Calculated properties

* diamond-cubic Ge [Fd-3m], S on Ge's site next to Si on Ge's site, at the measured lattice, charge +1, spin 1/2, about Cs symmetry, nucleus: Ge with 4 Ge at 2.44 to 2.45 Å, 6.09 Å from the atom with the most spin: DD-PBE0 on HSE06 geometries (remark: the isotropic part lacks core polarization) isotropic ⁷³Ge hyperfine coupling a -12.1 MHz, axial ⁷³Ge hyperfine coupling b (A∥ = a + 2b) -1.20 MHz
* zinc-blende SiGe [F-43m], Re on Si's site, an ordered alloy, charge 0, spin 1/2, about D2d symmetry, nucleus: Ge with 3 Si at 2.41 Å and 1 Re at 2.42 Å, 2.42 Å from the atom with the most spin, mean of 4 alike: r2SCAN on HSE06 geometries (remark: the isotropic part lacks core polarization) isotropic ⁷³Ge hyperfine coupling a 12.8 MHz, axial ⁷³Ge hyperfine coupling b (A∥ = a + 2b) 0.73 MHz
* α-alumina, substitutional Ge on the Al site adjacent to substitutional Ga on the Al site, charge 0, spin 1/2, about C3 symmetry, nucleus: Ge with 6 O at 1.97 to 2.12 Å, part of the defect and with the most spin: PBEsol on HSE06 geometries (remark: this charge is never the stable one; the isotropic part lacks core polarization) isotropic ⁷³Ge hyperfine coupling a -1475 MHz, axial ⁷³Ge hyperfine coupling b (A∥ = a + 2b) -0.29 MHz
* rutile germanium dioxide, substitutional Mn on the Ge site, charge 0, spin 3/2, about D2h symmetry, nucleus: Ge with 6 O at 1.87 to 1.91 Å, 3.43 Å from the atom with the most spin, mean of 4 alike: DD-PBE0 on HSE06 geometries (remark: the isotropic part lacks core polarization) isotropic ⁷³Ge hyperfine coupling a -0.89 MHz, axial ⁷³Ge hyperfine coupling b (A∥ = a + 2b) -0.09 MHz